Calculated properties

| Crystal | Symmetry | Theory | ρ_ph(300 K) [micro-ohm cm] | Electron MFP for e-ph scattering ℓ_e-ph(300 K) [nm] | expt. |
|---|---|---|---|---|---|
| B2 FeCo | Pm-3m | phonons alone in PBEsol, with the spins held in order, at 300 K | 2.45 | 59.9 | FeCo (phase not stated): resistivity = 7 μΩ cm (298 K, V-free equiatomic alloy) |
| antiperovskite manganese nickel nitride | - | phonons alone in PBEsol, with the spins held in order, at 300 K | 179.85 | 1.1 | - |